Computed values

1. WGe2 (I4/mmm, no. 139): SCAN+rVV10 mean atomic volume 14.7 Å³/atom
2. Cu2HgTiSeTe3 (Cm): HSE06 theoretical energy gap 0.65 eV
3. AgCuS (Cmcm, no. 63), -2% biaxial strain in the (001) plane: PBEsol+D3 (remark: doubtful: it relaxed to a cell whose proportions differ from the given one's by over 8%) lowest zone-center optical phonon frequency (negative if imaginary) 44.80 cm-1
4. ordered ZnS0.5Se0.5 (Cm, no. 8), +1% uniaxial strain along [100]: Stillinger-Weber (force field) mean atomic volume 21.5 Å³/atom